DFT-PBEsol gives interstitial nitrogen at the (101) twin boundary in NiSi (MnP structure type) (1 solute atom per 1.01 nm²) (remark: not checked against measurements; the fracture surfaces are metastable) an effect of solute on work of separation, per solute atom, Rice-Wang (positive = cohesion-enhancing, negative = embrittling), ground-state solute site on either fracture surface of -0.82 eV.